Computed values

WC gives hexagonal NbMo2Ru3 (P-6m2) a N(E) within ~0.2 eV of EF of 0.991 states/eV per atom.
evGW@r2SCAN predicts that La2SSe2 (C2/m) has a calculated minimum direct band gap of 3.600 eV.
PBEsol predicts that rhombohedral Al3SbO7 (R3m) has an elastic stiffness constant C13 of 85.83 GPa, an elastic stiffness constant C33 of 159.0 GPa, an elastic stiffness constant C44 of 79.15 GPa, a Poisson's ratio (Voigt–Reuss–Hill average) of 0.285, a longitudinal wave velocity of the polycrystalline aggregate of 7.217 km s⁻¹ and a polycrystalline shear wave velocity of 3.955 km s⁻¹.
LDA gives CoCuAuNi2 (P4mm) (-0.8% biaxial strain in the (001) plane) a N(E) within ~0.2 eV of EF of 1.021 states/eV per atom, a spin polarization ratio near the Fermi energy of -54.84 % and a highest spin magnetic moment among all atomic sites of 1.673 μ_B.
HISS predicts that triclinic Li4H16Sb3PC4O12 (P1) has a calculated minimum direct band gap of 6.030 eV.
MVS gives L12 FePt3 (Pm-3m) (at 10 GPa) (remark: not the ground state) a total magnetic moment per atom of 1.3 μB per atom. Measurements on FePt3 (disordered, Fm-3m) at ambient pressure find a saturation moment per atom of 1 μB (disordered by plastic deformation, 24.9 at.% Fe).
PBEsol+DMFT predicts that orthorhombic Ti2Cr2CN3 (Cmm2) has a calculated E_gap of 0.0 eV.
r²SCAN predicts that monoclinic Ta8NbV5 (Pm) (-1% uniaxial strain along [100]) has a d_max from Nb to its first coordination shell of 2.849 angstrom and a mean lateral strain ε_lat of 0.422 %.
SevenNet-0 (machine-learned potential) predicts that cubic Zr3As4 (I-43d) (-0.8% uniaxial strain along [001]) has a volume of 20 Å³ per atom.
r²SCAN predicts that monoclinic CaTiP2O8 (C2/m) (+2.4% biaxial strain in the (100) plane) has a d_max from P to its first coordination shell of 1.559 angstrom and an εzz (z normal to the (100) plane) of -1.391 %.
LDA gives tetragonal NaMoIn2F6 (P4/mmm) (P4/mmm order with 33% unlike pairs) a total magnetic moment per atom of 0.3 μB per atom.
r2SCAN+D3(BJ) predicts that Hf3PtSe8 (P-3m1) (-3% biaxial strain in the (0001) plane) has an εzz (z normal to the (0001) plane) of 1.879 %.
PBEsol gives orthorhombic Ag2CoGeSe4 (Pmn2_1) (remark: not the ground state) a theoretical density of 5.914 g/cm3, an average distance from each atom to its closest neighbor of 2.393 angstrom, a cell parameter a of 7.768 angstrom, a lattice parameter b of 7.162 angstrom, a c lattice constant of 6.694 angstrom and an average distance from the Co site to its 4 nearest neighbors of 2.325 angstrom.
r²SCAN gives vacancy-ordered double perovskite Cs2TeBr6 (Fm-3m) (+1.5% uniaxial strain along [001]) (remark: doubtful) a hole effective mass (harmonic mean over directions) of 1.634 m_0.
r2SCAN+rVV10+SOC gives Al2Te2ClBr (Cm) a calculated minimum direct band gap of 2.620 eV.
r2SCAN+rVV10 predicts that cubic Sr (Im-3m) (+1.5% biaxial strain in the (111) plane) has a N(E) within ~0.2 eV of EF of 1.564 states/eV per atom, an average electron speed at the Fermi level of 2.938 10⁵ m/s, an energy relative to the unstrained structure of 2.498 meV atom⁻¹ and an average in-plane normal stress (+ tensile, − compressive) of 0.404 GPa.